Simulation summary

reaction MoOCl3(g) + 3/2 HCHO(g) → Mo(s) + CO2(g) + 1/2 CO(g) + 3 HCl(g) by rev-vdW-DF2 (remark: this method missed its lab check, putting depositions too far uphill) => reaction energy (electronic) 0.27 eV, Δ_rG at 200 °C, p_i = 1 bar for every gas -0.87 eV, Δ_rG at 300 °C, p_i = 1 bar for every gas -1.07 eV, Δ_rG at 400 °C, p_i = 1 bar for every gas -1.27 eV
reaction 4 Zn(C2H5)2(g) + RuCl4(g) → Ru(s) + 4 Zn(C2H5)Cl(g) + 4 C2H4(g) + 2 H2(g) by optB88-vdW//rev-vdW-DF2 (remark: this method missed its lab check, putting depositions too far uphill) => reaction energy (electronic) -2.42 eV, Δ_rG at 200 °C, p_i = 1 bar for every gas -6.16 eV, Δ_rG at 300 °C, p_i = 1 bar for every gas -6.82 eV, Δ_rG at 400 °C, p_i = 1 bar for every gas -7.47 eV